Calculated properties

SnTiO$_{4}$ (P312, trigonal) | PBEsol | average electron effective mass: 1.88 m_0
CaCl2-type calcium bromide(001) (Pnnm, orthorhombic), 10.8 Å film | PBE+D3(BJ) | conduction band minimum below the vacuum level: 2.0 eV
Hf$_{2}$ZrC$_{3}$ (P-3m1, trigonal) | optB88-vdW (remark: doubtful: it includes the strain energy of another functional's geometry) | ΔE$_{f}$: -1.1 eV atom⁻¹
face-centered cubic palladium(110), 9.6 Å film | LDA (VWN) (remark: doubtful: it includes the strain energy of another functional's geometry) | surface energy γ: 2.2 J/m^2; vs measured: Pd (fcc, Fm-3m): mean surface energy 2.1 J/m²
Na$_{3}$Cl$_{2}$Br(110) (I4/mmm, tetragonal), 11.4 Å film | r2SCAN | E$_{vac}$ − E$_{VBM}$: 6.8 eV
Ga2AlP3 (Imm2), (100) surface, 3.9 Å film | HSE06@PBE | E$_{vac}$ − E$_{VBM}$: 6.2 eV
silica(010) (Pna2$_{1}$, orthorhombic), 10.6 Å film | r2SCAN (remark: doubtful: it includes the strain energy of another functional's geometry) | surface energy γ: 2.2 J/m^2; vs measured: SiO2 (phase not stated): mean surface energy 0.287 J/m²
ScInN2 (P4/mmm), (110) surface, 11.4 Å film | r2SCAN+rVV10 | conduction band minimum below the vacuum level: 3.5 eV